First-principles data

At the r2SCAN level, V2IrPd5 (space group Amm2) shows an average Bader volume of V of 9.6 Å^3, an average Bader volume of Ir of 17.9 Å^3 and an average Bader volume of Pd of 15.5 Å^3.
According to r2SCAN, Y2CuSb (yttrium copper antimonide) (space group #38) has a ρλ along the worst axis of 87.3 ×10⁻¹⁶ Ω m².